First-principles data

Pt1 S3 Sn1 Te1 (P3m1) was studied in LDA (VWN), where its DOS near E_F (about ±0.2 eV) equals 0.286 states/eV per atom.
Within r²SCAN+SOC, Al1 Au2 Ca1 Ga1 (I-4m2) is found to have a cell volume per atom of 20.1 Å³/atom.
Within MACE-MPA-0 (machine-learned potential), Al2 Ru3 Sn1 (P-3m1) (remark: without LO-TO splitting) is found to have a highest phonon wavenumber at q = 0 (without LO–TO splitting) of 272 cm^-1.
Sc2ZnIn (Fm-3m) was studied in HSE06, where its DOS near E_F (about ±0.2 eV) equals 0.520 states/eV per atom and its average electron speed at the Fermi level equals 4.122 10⁵ m/s.
Within PBEsol, ordered MgYCuAs1.5P0.5 (Cm) is found to have a cell volume per atom of 19.6 Å³/atom.
Pb2SnS3 (Immm) was studied in BLYP, where its cell volume per atom equals 28.2 Å³/atom.
ordered Cd0.2Zn0.8Te (P3m1) (-1% (0001) biaxial strain) was studied in bond-order (force field), where its strain energy equals 1.553 meV atom⁻¹ and its average of the two in-plane principal stresses (tension taken as positive) equals -0.894 GPa.
Within MACE-MPA-0 (machine-learned potential), Hf1 N2 Sc1 (P6_3/mmc) is found to have an arithmetic mean of the Voigt and Reuss shear moduli of 148.7 GPa, a Young's modulus (Voigt–Reuss–Hill average) of 363.3 GPa, an elastic stiffness constant C11 of 465.4 GPa, an elastic stiffness constant C12 of 119.2 GPa, an elastic stiffness constant C13 of 84.33 GPa and an elastic stiffness constant C33 of 455.8 GPa.